Simulation summary

Within rev-vdW-DF2, an ordered monolayer of the silanetriol C6H7F9O3Si (O-H* + R-Si(OH)3 → O-Si(OH)2R* + H2O, R = 1H,1H,2H,2H-perfluorohexyl) on OH-terminated α-quartz SiO₂(0001) with 9.7 geminal OH groups per nm² (remark: not checked against measurements; the silanes aren't cross-linked; a small difference, which magnifies errors) is found to have a reaction energy per added molecule (on going from 2.44 to 3.25 per nm², negative if favourable) of -0.4 eV.